{"compound": "TiVS4", "space_group": "I41md", "method": "r2SCAN", "energy of formation [eV/atom]": -1.13}
{"compound": "Rb3Ag3SbSe8", "space_group": "P1", "system": "close pair", "method": "r2SCAN", "calculated widest gap near the Fermi level [eV]": 0.529, "calculated gap between filled and empty levels [eV]": 0.529}
{"compound": "Hf-Zr-Bi compound HfZrBi", "space_group": "Pnma", "method": "PBEsol", "remark": "without LO-TO splitting", "top optical phonon [cm-1]": 182}
{"compound": "Hf-Cr-Al compound HfCr2Al5", "space_group": "C2/m", "method": "PBEsol+DMFT", "largest lasting moment of a d shell in the paramagnet [μB]": 0.617, "largest instantaneous moment of a d shell [μB]": 2.129}